Ir-193 Mossbauer data on FeIr3 [Cmmm] was studied in r2SCAN, where its mean isomer shift against Ir metal equals 0.33 mm/s.
Within r²SCAN+rVV10 shifted to the HSE06 gap, Ba3Ag2S4 [C2/m] is found to have a refractive index at long wavelengths of 2.37, an electronic permittivity of 5.61, a refractive index at 589 nm of 2.52, a birefringence at long wavelengths of 0.045, a birefringence at 589 nm of 0.070 and an onset of direct absorption at 1 per μm of 2.80 eV.
ErScO2Se [P21/m] was studied in r2SCAN, where its hole mass (along b) equals 0.29 m_e, its hole mass (at 15° from the normal to the ab plane) equals 2.0 m_e and its hole mass (at 15° from a) equals 10 m_e.
Within r2SCAN, Pt3Cu [R-3m] is found to have an interband ε2 (0.5 eV) of 112, an interband ε2 (0.75 eV) of 64, an interband ε2 (1 eV) of 39, an interband ε2 (1.25 eV) of 30, an interband ε2 (1.5 eV) of 24 and an interband ε2 (2 eV) of 20.
Within HSE06, Cs3Bi7Se12 [Cm] is found to have a theoretical band gap of 1.14 eV.
Within r2SCAN, SrNiPdGa2 [I-4m2] is found to have an interband ε2 (0.5 eV) of 50, an interband ε2 (0.75 eV) of 25, an interband ε2 (1 eV) of 17, an interband ε2 (1.25 eV) of 17, an interband ε2 (1.5 eV) of 16 and an interband ε2 (2 eV) of 12.
Within r²SCAN+U+rVV10, TlCuCoCl6 [P1] is found to have a sizes of spin moments (with spin-orbit coupling, Cu) of 0.55 μB and a sizes of spin moments (with spin-orbit coupling, Co) of 2.65 μB.
RhZn2In [I-4m2] was studied in r2SCAN, where its mean Bader basin volume (Rh) equals 18.7 Å³, its mean Bader basin volume (Zn) equals 13.0 Å³ and its mean Bader basin volume (In) equals 16.6 Å³.